α-quartz silicon dioxide, Mg substituting for Si paired with H at an interstitial site, charge 0, spin 1/2, about C1 symmetry, nucleus: O with 1 Si at 1.62 Å and 1 Mg at 1.87 Å, 2.61 Å from the atom with the most spin
functional: HSE06
isotropic ¹⁷O hyperfine coupling a: -39.1 MHz
axial ¹⁷O hyperfine coupling b (A∥ = a + 2b): -73.0 MHz
quadrupole coupling eQVzz/h of ¹⁷O: -7.32 MHz
field-gradient asymmetry η: 0.72
net spin on the atom (in its Voronoi cell): 0.463 electrons
net s spin on the atom (in its PAW sphere): 0.008 electrons